Calculated properties

Calculations on the (0 1 0) surface plane of orthorhombic MgTe (space group Pmmn) (14.0 Å film) with HISS+SOC yield a valence band maximum below the vacuum level of 6.37 eV.
Calculations on the (1 0 0) surface plane of tetragonal CaTaNO2 (space group I4/mcm) (10.9 Å film) with HSE06 yield a valence band maximum below the vacuum level of 5.72 eV.
Calculations on a film, in (11-20) orientation, of SrHgO2 (about 12 Å thick, with Zn for the outermost Hg) with optB88-vdW yield a valence band maximum below the vacuum level of 4.19 eV.
Calculations on the (11-20) surface plane of trigonal MgZn2P2 (space group P-3m1) (3.9 Å film) with WC yield a valence band maximum below the vacuum level of 5.07 eV.